Calculated properties

Crystal	Space group	Functional	Result
Cl₆K₃V	P2₁/c, No. 14	r2SCAN+U+rVV10	electron density-of-states effective mass 10 mₑ; N_c at room temperature 7.9e+20 per cm³; energy of the next same-spin conduction band above the lowest conduction band 0.00 eV; separation between E_c↑ and E_c↓ 1.20 eV; effective mass of a hole (m*_h) 14 mₑ; m_dh* 8.7 mₑ
Cu₂GeIn	P2₁/m, No. 11	DFT (r2SCAN)	reflectivity at 450 nm 69 %; reflectivity at 550 nm 71 %; reflectivity at 633 nm 71 %; reflectivity at 650 nm 71 %
Li₄O₈Pb₃	R3̄m, No. 166	r2SCAN shifted to the HSE06 gap	n(0) 2.03; electronic dielectric constant 4.10; refractive index at 589 nm 2.11; static electronic birefringence 0.105; 589 nm birefringence 0.114; absorption threshold for vertical transitions at α = 1 μm⁻¹ 3.00 eV
As₂Ca₃	R3̄c, No. 167	r2SCAN+rVV10 shifted to the HSE06 gap	computed onset energy in excess of the band gap E_g 0.08 eV; absorption threshold for vertical transitions at α = 10 μm⁻¹ 2.49 eV; α at 589 nm (direct transitions only) 1.7 per μm; ideal solar conversion efficiency of a 0.5 micron thick PV cell without phonon-assisted absorption 21.9 %